Compound  Space group  Case  experimental value  Method  Result
YMo2Al4  I4/mmm, no. 139  -  -  r²SCAN  ρ_calc 5.36 g/cc; ΔE vs. competing phases 9 meV per atom; cohesive energy 4.67 eV/atom; Fermi-level density of states 0.45 per eV per atom
Ag3HgAsO4  P1  -  -  r2SCAN, averaged at 300 K  average hole effective mass 1.46 m0
TlPdPS4  I4/mcm, no. 140  -  -  r²SCAN  high-frequency relative permittivity 5.60
LiSnCl3  R3c, no. 161  -  -  r2SCAN+rVV10  incompressibility 16 GPa
NaAcSb2Te  P4/nmm  -  -  r2SCAN+rVV10  enthalpy of formation -1.05 eV/atom
Ti2Ga  P6_3/mmc, no. 194  -  -  r²SCAN  magnetization M 0.22 μB per atom
SO3  P2_1/c, no. 14  -  -  r2SCAN+D4  minimum optical vibrational frequency 48 cm^-1; highest zone-centre phonon wavenumber with the longitudinal-optical (LO) correction 1535 cm^-1; combined spectral width of the hyperbolic regions 480 cm^-1; lowest polar transverse optical phonon frequency ω_TO 323 cm^-1
Ca2SnGe2  P4/mbm, no. 127  -  -  r²SCAN  volume 24.5 Å³ per atom
LaPtSi  I4_1md, no. 109  -  -  r2SCAN+rVV10, from the Fermi surface  mean plasma energy ħω_p 3.04 eV
SrAcPt2P2  P2_1, no. 4  -  -  r²SCAN  enthalpy of formation -1.32 eV/atom
NaNbO3  R3m, no. 160  -  NaNbO3 (lueshite, Pbcm): density = 4.575 g/cm³ (X-ray density)  r²SCAN  ρ_calc 4.37 g/cc; ΔE vs. competing phases 23 meV per atom; cohesive energy 5.92 eV/atom
YTiNbO6  P2_12_12_1, no. 19  -  -  r²SCAN  volume 11.7 Å³ per atom
AcAlSi  P-6m2, no. 187  -  -  GGA-PBEsol  electron-phonon-coupling-weighted log-average phonon energy 17.9 meV; λ_ep⟨(ħω)²⟩ 94 meV²
TlSiH2Br  P2_1/m, no. 11  -  -  a fit to the RPA's screening (on r2SCAN's bands)  screening parameter μ 1.11 Å⁻¹
cubic perovskite BaNbO3  -  -  -  PBEsol with the coupling to phonons  γ 3.34 mJ/(mol K²)
KInS2  I-42d, no. 122  -  -  r²SCAN  enthalpy of formation -1.13 eV/atom
Cs2PdTe2  Immm, no. 71  -  -  GGA-PBEsol  magnetization M 0.00 μB per atom
CsBaOs4P4  P4/mmm, no. 123  -  -  r²SCAN  volume 21.5 Å³ per atom
Rh3Te4  C2/m  -  -  r2SCAN+rVV10  volume 21.9 Å³ per atom
SeO2  Pna2_1, no. 33  -  -  HSE  calculated band gap 4.23 eV
ZnPt(CN)4  I-4m2, no. 119  -  -  r²SCAN  static dielectric constant ε_0 3.9
Cs2SiTe3  C2/m, no. 12  -  -  r2SCAN+rVV10 with independent particles and r2SCAN+rVV10's gap, at long wavelengths  IPA birefringence Δn(0) in the static limit 0.194; index of refraction n(λ → ∞) at the independent-particle level 2.30
SnO(SO4)  C2/c, no. 15  -  -  r2SCAN+rVV10, calibrated  isomer shift δ(¹¹⁹Sn) 0.19 mm/s
MgRuSn  P4/nmm, no. 129  -  -  a learned potential, at 300 K with vibrations, on a structure that the potential relaxed and DFT didn't  MLIP atomic volume at 300 K with phonon contributions 19.65 Å³ per atom
K2HfAs6O12  P-3, no. 147  -  -  HSE  calculated minimum vertical gap between the valence and conduction bands 4.61 eV; calculated E_g^SOC 4.35 eV
PbO  I4/mmm, no. 139  -  -  r²SCAN  electron effective mass 0.54 m0
RbSeO2F  Pc, no. 7  temperature: 300  -  PET-OMAD, anharmonic (SCPH), at 300 K (on a structure that the potential relaxed and DFT didn't)  V(300 K) from SCPH with an ML potential 18.88 Å³ per atom
Zr5Sb4  P6_3/mcm, no. 193  -  -  r2SCAN+rVV10  maximum directional plasma frequency ω_p,max 3.99 eV; plasma frequency anisotropy (ω_p,max − ω_p,min) 1.49 eV
Tc4O11F6  P-1, no. 2  -  -  r2SCAN+rVV10  calculated Kane energy parameter of the lowest vertical band-to-band transition 0.00 eV
ZrTeI  Pmmn, no. 59  -  -  r2SCAN+rVV10  magnetization M 0.00 μB per atom
Cs2Te2O5  Amm2, no. 38  -  -  HSE  volume 23.2 Å³ per atom
CdBrCl  Pnma, no. 62  -  -  HSE  calculated band gap 3.76 eV